Relaxed structures from a DFT study of MgZnO2 (Pmc21) with In on 12.5% of the Mg sites (2.6×10²¹ cm⁻³); ordered alloy, periodic array of neutral dopants, at the undoped r2SCAN lattice

They can include metastable forms, forms that only their symmetry keeps from distorting, and reference structures, such as a clean host or a free molecule. Many lattices were held, and may come from another functional.

A doped cell (1 In, 7 Mg, 16 O and 8 Zn atoms), relaxed in r2SCAN on the undoped crystal's lattice:
32
Lattice="0 -5.614 5.1527 0 5.614 5.1527 -6.5291 0 -5.1527" pbc="T T T"
O -4.874 -1.871 -1.98
Zn -4.866 -1.824 -0.006
Mg -3.284 0.945 -0.004
Zn -4.867 3.724 -0.006
O -3.247 -0.9 0.618
O -4.897 1.849 0.558
O -4.802 -3.691 0.651
O -1.727 1.923 0.651
Zn -1.673 -3.727 2.532
Zn -4.856 1.887 2.532
Mg -3.271 -0.951 2.579
Mg 0 -0.991 2.647
Mg -3.258 4.663 2.579
Zn -4.882 -3.742 2.653
Zn -1.647 1.872 2.653
O -3.251 -4.706 3.195
O -1.655 -1.871 3.172
O -4.904 -1.847 3.168
O -3.278 0.908 3.195
O 0 0.904 3.176
O -1.626 3.767 3.168
Zn -1.663 -1.824 5.147
Mg -3.245 0.945 5.149
Zn -1.662 3.724 5.147
In 0 -4.662 5.153
Mg 0 0.954 5.155
O 0 -0.926 5.715
O -1.632 1.849 5.711
O -3.282 -0.9 5.771
O 0 4.581 5.828
Mg 0 -0.995 7.671
O 0 0.909 8.195
